Simulation summary

We ran r²SCAN+U on the (0001) surface of Zn2NiSeO6 (R3) (remark: may be polar) and found that its γ_surf is 0.94 J/m^2.
We ran DFT-r2SCAN on the (1 0 0) surface of Cr3Rh7 (Amm2) and found that its γ_surf is 2.11 J/m^2.
When the (1 1 4) surface of Sr4Cd3Tl (I4/mmm) is calculated with DFT-r2SCAN, the γ_surf is 0.56 J/m^2.
When the (1 1 2) surface of ZrMo2Al4 (I4/mmm) is calculated with DFT-r2SCAN, the γ_surf is 2.13 J/m^2.
We ran r²SCAN+rVV10 on the (0 0 1) surface of BaLaO (P4/nmm) and found that its γ_surf is 0.46 J/m^2.
When the (1 1 0) surface of ScZrN2 (P4/mmm) is calculated with DFT-r2SCAN, the γ_surf is 1.50 J/m^2.
When the (0 0 1) surface of Fe3Co4 (I4/mmm) is calculated with DFT-r2SCAN, the γ_surf is 2.79 J/m^2.
We ran DFT-r2SCAN on the (11-23) surface of C5N4 (R3c) (remark: perhaps lowered by a distortion) and found that its γ_surf is 0.10 J/m^2.